Computed values

compound & symmetry & case & functional & remark & result \\
\hline
β-trisilicon tetranitride & #176 & nearest-neighbor Ti$_\text{Si}$–V$_\text{N}$ pair, 3-coordinate N site, mean N–Si bond length 1.73 Å, spin-only moments 1 μB (charge 0) and 0 μB (charge -1) & HSE06 & - & generalized coordinate change ΔQ, charge states 0/-1 1.67 amu^½ Å; largest atom displacement on changing charge state, 0/-1 0.16 Å \\
cubic boron monoarsenide & - & Ti$_\text{B}$, ground-state configuration in each charge state & HSE06 & not checked against measurements & ΔE^f (q = 0, hydrostatic, ΔV/V$_0$ = -1.5%) 288 meV; ΔE^f (q = 0, hydrostatic, ΔV/V$_0$ = +1.5%) -281 meV; ΔE$_f$ at -2% biaxial strain in the (001) plane, lowest-energy defect orientation, q = 0 465 meV; ΔE$_f$ at +2% biaxial strain in the (001) plane, lowest-energy defect orientation, q = 0 -649 meV; formation enthalpy change of the defect in charge state 0 with uniaxial loading along [110] to -1% strain, preferred orientation 113 meV; formation enthalpy change of the defect in charge state 0 with uniaxial loading along [110] to +1% strain, preferred orientation -158 meV \\